Compound  System  Functional  Remark  Work function φ [eV]
TaMoSe3S  2D sheet  DFT-PBEsol  doubtful  5.59